DFT results

HSE06 predicts that ordered Cd<sub>0.75</sub>Zn<sub>0.25</sub>S<sub>0.75</sub>Te<sub>0.25</sub> (Cm) has a cell volume per atom of 26 Å^3/atom.
r2SCAN+D3(BJ) gives the (101) face of MgZr<sub>2</sub>Au<sub>3</sub> (P4/mmm) (11.9 Å film) (remark: doubtful: it includes the strain energy of another functional's geometry) a surface energy γ of 1.9 J/m^2.
PBEsol gives a neutral vacancy on the Nb sublattice (VNb) (next to 4 C and 2 N) in Ti<sub>3</sub>Nb<sub>2</sub>CN<sub>4</sub> (I4mm) (50-atom cell, from the pure elements) a formation energy E<sub>f</sub> of 3.6 eV.
PBEsol predicts that the (110) face of MnRu<sub>5</sub>Ga<sub>4</sub> (P4/mmm) (8.4 Å film) has a workfunction of 4.8 eV.
r2SCAN+rVV10 gives substitutional Sn on the Si site (SnSi) (site 1 of 2) in two-layer pseudowollastonite (monocalcium silicate) (1 in 6) a calculated largest eigenvalue gap in the neighborhood of the Fermi level of 3.791 eV and a calculated gap between the highest occupied and lowest unoccupied levels of 3.791 eV.
HSE06 predicts that the (100) face of NbPt<sub>6</sub>Ni<sub>2</sub> (C2/m) (16.5 Å film) has a density of states within about 0.2 eV of the Fermi energy of 0.579 states/eV per atom.
OFR2 predicts that substitutional Na on the Sr site (NaSr) in SrIrRh<sub>2</sub>Ga<sub>4</sub> (R-3m) (1 in 4) (remark: doubtful: it includes the strain energy of another functional's geometry) has a substitution energy E<sub>sub</sub> of 1.4 eV.
r2SCAN predicts that the (100) face of CaPdAgSi<sub>2</sub> (I-4m2) (4.2 Å film) has a calculated E<sub>g</sub> of 0.0 eV.
HSE06 predicts that the (11-20) face of Mn<sub>3</sub>Co<sub>3</sub>Si<sub>2</sub> (R3m) (5.9 Å film) has a density of states within about 0.2 eV of the Fermi energy of 0.146 states/eV per atom, a spin polarisation of the electronic states near the Fermi level of 86.93 % and a largest single-site spin moment (m<sub>max</sub>) of 4.131 μ_B.
PBEsol predicts that substitutional N on the O site (NO) (next to 2 Mg) in MgAc<sub>2</sub>O<sub>4</sub> (I4/mmm) (1 in 20) has a total spin moment per cell of 1 μ_B and a largest single-site spin moment (m<sub>max</sub>) of 0.572 μ_B.
HSE06 predicts that a (110)-oriented film of PdNi<sub>2</sub>Zn<sub>3</sub> (about 8 Å thick, with Mn for the outermost Ni) has a spin polarisation of the electronic states near the Fermi level of -11.19 % and a largest single-site spin moment (m<sub>max</sub>) of 4.184 μ_B.
r2SCAN gives the (110) surface of NbPd2 (I4/mmm) (7.1 Å film) a surface energy γ of 1.8 J/m^2.